First-principles data

Compound  System  Theory  Remark  Quadrupole coupling C_Q of ¹¹⁵In [MHz]
am-InGaZnO$_4$  In atom (bonded to 5 O at 2.05 to 2.23 Å), melt-quench model no. 3, without defects  HSE06 on r²SCAN geometries  such values missed their lab check, which had only other elements; a learned potential made the glass  323